At the r2SCAN level, hexagonal K2NaSb (space group P6_3/mmc) shows an energy of formation of -0.59 eV/atom.

At the r2SCAN level, cubic LiGdMgSn (space group F-43m) shows an energy of formation of -0.26 eV/atom.

At the r²SCAN+rVV10 level, cubic Rb2PaTaSe6 (space group Fm-3m) shows an energy of formation of -1.28 eV/atom.

According to PBE, orthorhombic Tb2PtAuZn2 (space group Pmc2_1) has an energy of formation of -0.83 eV/atom.

According to r²SCAN+U, tetragonal Bi2MnO6 (space group P4_2/mnm) has an energy of formation of -1.30 eV/atom.

According to r²SCAN+rVV10, rhombohedral Eu2AsI (space group R-3m) has an energy of formation of -1.68 eV/atom.

According to r2SCAN, monoclinic ordered Rb0.4Na0.6N3 (space group C2/m) has an energy of formation of -0.13 eV/atom.

According to PBE, TeS (space group P3121) has an energy of formation of 0.08 eV/atom.

At the r²SCAN+rVV10 level, monoclinic NaBiS2 (space group C2/c) shows an energy of formation of -0.87 eV/atom.

According to r2SCAN, NiRuP (space group F-43m) has an energy of formation of -0.59 eV/atom.

At the r2SCAN level, Na3CoO3 (space group P-1) shows an energy of formation of -1.50 eV/atom.

According to r²SCAN+U, MnSbO2F (space group Cc) has an energy of formation of -2.00 eV/atom.

At the r2SCAN level, NaRu2Si2 (space group I4/mmm) shows an energy of formation of -0.39 eV/atom.

At the r2SCAN level, YMg2Ag3 (space group P-3m1) shows an energy of formation of -0.24 eV/atom.

According to r²SCAN+rVV10, CsC2N3 (space group P-62m) has an energy of formation of -0.27 eV/atom.

According to r2SCAN, triclinic K3NiO2(O2)2 (space group P-1) has an energy of formation of -1.07 eV/atom.